{"formula": "GeHfN8Si2Sn2", "sg": "Cm", "case": "+1.6% uniaxial strain parallel to [001]", "xc": "GGA-PBEsol", "distance from hafnium to the furthest atom in its first coordination sphere [Å]": 2.254, "mean ε_trans [%]": -0.309}
{"formula": "HfTa2ZrSi4", "sg": "Pmm2", "xc": "r²SCAN", "distance from hafnium to the furthest atom in its first coordination sphere [Å]": 3.040}